formula & space group & system & theory & remark & volumetric strain [%] \\
\hline
MoSiO2 & P3m1 & at 2 GPa & r2SCAN+rVV10 & - & -1.803 \\
rhombohedral GaIn$_6$P$_2$Sb$_5$ & R3m & at 3 GPa & r²SCAN & - & -5.329 \\
tetragonal Bi$_4$CuAu$_4$ & I-42m & at 4 GPa & r²SCAN & - & -4.209 \\
trigonal Mn$_3$Si$_2$Te$_6$ & P-31c & at 3 GPa & GGA-PBEsol & not the ground state & -10.59 \\